Calculated properties

* C8H20CdI4N2 [P2/c]: r2SCAN+rVV10 mean Bader basin volume (N) 7.3 Å³, mean Bader basin volume (H) 6.1 Å³, mean Bader basin volume (Cd) 20.7 Å³, mean Bader basin volume (C) 8.4 Å³, mean Bader basin volume (I) 54.0 Å³
* F2 O3 Te1 Zn2 [Pnma]: r2SCAN mean Bader basin volume (Zn) 8.9 Å³, mean Bader basin volume (Te) 17.1 Å³, mean Bader basin volume (O) 13.3 Å³, mean Bader basin volume (F) 12.3 Å³